monoclinic Ca₄Pd₄ZnAg [C2/m] by DFT-r2SCAN -> mean distance from Zn to its 4 nearest neighbours 2.554 Å, mean distance from Ag to its 4 nearest neighbours 2.749 Å
monoclinic MgZnHg₄S₅Se [Cm] by DFT-r2SCAN -> mean distance from Zn to its 4 nearest neighbours 2.369 Å, mean distance from Hg to its 4 nearest neighbours 2.580 Å
triclinic BeZnGe₂P₂As₂ [P1] by DFT-HSE06 -> mean distance from Zn to its 4 nearest neighbours 2.397 Å
Zn2Cd3S2Te3 [Imm2] by DFT-HSE06 -> mean distance from Zn to its 4 nearest neighbours 2.584 Å
monoclinic ordered LaZn₁.₅Hg₁.₅Si [C2] by DFT-r2SCAN -> mean distance from Zn to its 4 nearest neighbours 2.577 Å, mean distance from Hg to its 4 nearest neighbours 2.720 Å
monoclinic ordered Zn₀.₅Hg₀.₅Se [Cm] by DFT-r2SCAN -> mean distance from Zn to its 4 nearest neighbours 2.481 Å, mean distance from Hg to its 4 nearest neighbours 2.656 Å
monoclinic ordered Cd₀.₂Mg₀.₆Zn₀.₂S₀.₂Te₀.₈ [Cm] by DFT-HSE06 -> mean distance from Zn to its 4 nearest neighbours 2.670 Å, mean distance from Mg to its 4 nearest neighbours 2.731 Å
Zn3HgSe4 [Cm] by DFT-r2SCAN -> mean distance from Zn to its 4 nearest neighbours 2.473 Å, mean distance from Hg to its 4 nearest neighbours 2.631 Å
CdMgZnSSe2 [Cc] by DFT-HSE06 -> mean distance from Zn to its 4 nearest neighbours 2.448 Å, mean distance from Mg to its 4 nearest neighbours 2.539 Å